HfMoC2 (No. 166) was studied in r²SCAN, where its modulus of rigidity (G) equals 211 GPa and its Young's modulus of elasticity equals 512 GPa.